According to DFT-r2SCAN, the recoil ejection of H from the surface of H-passivated Si(111) (one H per top-layer Si) (H on top of the slab with 1 H-Si bond to the surface, kicked 25° off the outward normal along a random unobstructed azimuth, 1.15 nm² lateral cell, 0 K) has a hydrogen–silicon bond length to the surface before the kick of 1.50 angstrom and a net Bader charge of the kicked hydrogen atom prior to recoil of -0.61 e.